LaAlO3 (amorphous), one Kr atom, at one cell's bottleneck, in a ring of 5 Al and 5 O atoms, centred 1.62 Å from the nearest atom of the undisturbed glass, closest contact Kr to O 2.56 Å by PBE0-D3(BJ) on r²SCAN+rVV10 geometries (remark: not checked against measurements; a learned potential made the glass; bonds of the glass change; a lower path may be missing; the energy may include a settling of the glass) → barrier to diffusion (highest point of the easiest path through the glass, relative to the lowest site) 3.61 eV